GGA-PBE gives T-CuLa2O4 (I4/mmm, No. 139) (ε_biax = +3% in the (001) plane) an a-axis lattice constant of 3.934 Å, a c lattice constant of 12.85 Å, a mass density of 6.770 g cm⁻³, an average nearest-neighbor distance ⟨dNN⟩ of 2.137 Å, a minimum first-shell distance around Cu of 1.967 Å and a longest Cu–neighbour distance in the first coordination sphere of 1.967 Å. As measured, unstrained CuLa2O4 (Cmce) has a density of 7.03 g/cm³ (single crystal, annealed in N2). As measured, unstrained CuLa2O4 (tetragonal K2NiF4 type, I4/mmm) has a = 3.778, c = 13.093 Å.